Simulation summary

HSE06 run on monoclinic hafnium dioxide, lutetium at the hafnium position paired with magnesium at the hafnium position (remark: the host may rearrange around Lu_Hf–Mg_Hf(+1)) finished: total spin moment for q = +1 = 2 Bohr magnetons
HSE06 run on 4H-carborundum, silicon on the carbon site paired with a nitrogen interstitial defect (remark: Si_C–N_i can rearrange into a lower defect) finished: total spin moment for q = +1 = 0 Bohr magnetons, total spin moment for q = -1 = 0 Bohr magnetons
HSE06 run on α-quartz silicon dioxide (P3221), carbon at the oxygen position paired with a fluorine interstitial defect (remark: C_O–F_i(-3) can rearrange into a lower defect; C_O–F_i(-3) may not be converged; C_O–F_i can rearrange into a lower defect) finished: total spin moment for q = -3 = 0 Bohr magnetons
HSE06 run on alpha-aluminium oxide, gallium at the aluminum position paired with yttrium at the aluminum position finished: total spin moment for q = +1 = 1 Bohr magnetons, total spin moment for q = 0 = 0 Bohr magnetons, total spin moment for q = -2 = 0 Bohr magnetons
HSE06 run on C (Fd-3m), Si on C's site next to Sn on C's site finished: total spin moment for q = +2 = 0 Bohr magnetons, total spin moment for q = +1 = 1 Bohr magnetons, total spin moment for q = 0 = 0 Bohr magnetons
HSE06 run on diamond-cubic germanium (Fd-3m), tin on a lattice site paired with tin on a lattice site finished: total spin moment for q = 0 = 0 Bohr magnetons
HSE06 run on monoclinic zirconium oxide (P21/c), calcium at the zirconium position paired with a hydrogen interstitial defect finished: total spin moment for q = -1 = 0 Bohr magnetons, total spin moment for q = -3 = 0 Bohr magnetons
HSE06 run on monoclinic HfZrO4 (hafnium zirconate) (Pc), gallium at the hafnium position paired with gallium at the hafnium position, an ordered alloy finished: total spin moment for q = -2 = 0 Bohr magnetons
HSE06 run on wurtzite aluminium nitride, carbon at the nitrogen position paired with titanium at the aluminum position (remark: C_N–Ti_Al(+4) may not be converged) finished: total spin moment for q = +4 = 0 Bohr magnetons
HSE06 run on zinc blende GeSi (F-43m), boron at the germanium position paired with a germanium-site vacancy, an ordered alloy (remark: B_Ge–v_Ge(-1) can rearrange into a lower defect; another spin is within 0.1 eV) finished: total spin moment for q = -1 = 0 Bohr magnetons
HSE06 run on diamond cubic Si (Fd-3m), N on Si's site next to S on Si's site finished: total spin moment for q = +1 = 0 Bohr magnetons, total spin moment for q = 0 = 1 Bohr magnetons
HSE06 run on wurtzite gallium(III) nitride, carbon at the gallium position paired with a fluorine interstitial defect (remark: C_Ga–F_i(+2) can rearrange into a lower defect; C_Ga–F_i can rearrange into a lower defect) finished: total spin moment for q = +2 = 0 Bohr magnetons
HSE06 run on zinc blende indium(III) phosphide, hydrogen interstitial defect finished: total spin moment for q = +1 = 0 Bohr magnetons, total spin moment for q = -1 = 0 Bohr magnetons
HSE06 run on ZB gallium(III) arsenide, magnesium at the gallium position paired with silicon at the arsenic position finished: total spin moment for q = 0 = 0 Bohr magnetons, total spin moment for q = -1 = 1 Bohr magnetons, total spin moment for q = -2 = 0 Bohr magnetons
HSE06 run on bixbyite scandium(III) oxide, magnesium at the scandium position paired with nitrogen at the oxygen position (remark: Mg_Sc–N_O(+4) can rearrange into a lower defect; the host may rearrange around Mg_Sc–N_O(+4)) finished: total spin moment for q = +4 = 0 Bohr magnetons
HSE06 run on β-gallia (C2/m), beryllium at the gallium position paired with carbon at the oxygen position finished: total spin moment for q = +3 = 0 Bohr magnetons, total spin moment for q = +1 = 0 Bohr magnetons, total spin moment for q = -1 = 0 Bohr magnetons, total spin moment for q = -2 = 1 Bohr magnetons
HSE06 run on cubic boron nitride, carbon at the nitrogen position paired with a boron-site vacancy (remark: C_N–v_B(-3) may not be converged; C_N–v_B can rearrange into a lower defect) finished: total spin moment for q = -3 = 1 Bohr magnetons
HSE06 run on hexagonal germanium oxide, germanium-site vacancy (remark: v_Ge can rearrange into a lower defect) finished: total spin moment for q = 0 = 0 Bohr magnetons, total spin moment for q = -2 = 0 Bohr magnetons
HSE06 run on tungstenite (tungsten disulphide) (P63/mmc), chlorine at the sulfur position paired with tantalum at the tungsten position finished: total spin moment for q = 0 = 0 Bohr magnetons
HSE06 run on sinoite (disilicon dinitride oxide), fluorine at the oxygen position finished: total spin moment for q = +1 = 0 Bohr magnetons, total spin moment for q = -1 = 0 Bohr magnetons
HSE06 run on anatase titania (I41/amd), nitrogen at the oxygen position paired with a hydrogen interstitial defect (remark: the host may rearrange around N_O–H_i(+8); N_O–H_i(+8) may not be converged) finished: total spin moment for q = +8 = 0 Bohr magnetons
HSE06 run on 2H-molybdenum(IV) sulfide (P63/mmc), nitrogen at the sulfur position paired with a sulfur-site vacancy finished: total spin moment for q = +1 = 0 Bohr magnetons, total spin moment for q = 0 = 1 Bohr magnetons, total spin moment for q = -1 = 2 Bohr magnetons
HSE06 run on zinc blende ZnSe, zinc-site vacancy paired with a hydrogen interstitial defect finished: total spin moment for q = -1 = 0 Bohr magnetons
HSE06 run on bixbyite In2O3 (Ia-3), Ge on In's site finished: total spin moment for q = +1 = 0 Bohr magnetons
HSE06 run on β-trisilicon tetranitride (P63/m), boron at the silicon position paired with an oxygen interstitial defect (remark: B_Si–O_i(0) can rearrange into a lower defect; B_Si–O_i can rearrange into a lower defect) finished: total spin moment for q = 0 = 1 Bohr magnetons
HSE06 run on tetragonal HfSiO4 (hafnium orthosilicate) (I41/amd), silicon on the hafnium site finished: total spin moment for q = +1 = 1 Bohr magnetons, total spin moment for q = 0 = 0 Bohr magnetons, total spin moment for q = -1 = 1 Bohr magnetons, total spin moment for q = -2 = 0 Bohr magnetons